Calculations on La on Hf's site next to a vacancy of O in monoclinic HfO2 [P21/c] (charge -2, spin 1/2, on the O site with 3 Hf at a mean 2.08 Å, about C1 symmetry, nucleus: Hf with 6 O at 2.13 to 2.44 Å, with the most spin) with DD-PBE0 on HSE06 geometries yield a spin density integrated over the atom's Voronoi cell of 0.372 electrons.
Calculations on an As-for-N substitution in beta-Si$_{3}$N$_{4}$ [P6$_{3}$/m, No. 176] (charge -3, spin 1/2, on the N site with 3 Si at a mean 1.74 Å, about C1 symmetry, nucleus: Si with 3 N at 1.78 to 1.84 Å and 1 As at 2.33 Å, 2.33 Å from the atom with the most spin) with PBEsol on HSE06 geometries (remark: this charge is never the stable one) yield a spin density integrated over the atom's Voronoi cell of 0.155 electrons.
Calculations on C on Si's site next to interstitial O in α-quartz SiO2 [P3221] (charge +1, spin 1/2, about C1 symmetry, nucleus: C with 3 O at 1.27 to 1.28 Å, part of the defect, 3.01 Å from the atom with the most spin) with r2SCAN on HSE06 geometries yield a spin density integrated over the atom's Voronoi cell of -0.002 electrons.
With DD-PBE0 on HSE06 geometries, we obtain for a native As interstitial in zinc-blende GaAs (charge 0, spin 1/2, about Cs symmetry, nucleus: Ga with 4 As at 2.35 to 2.50 Å, 2.35 Å from the atom with the most spin) a spin density integrated over the atom's Voronoi cell of 0.013 electrons.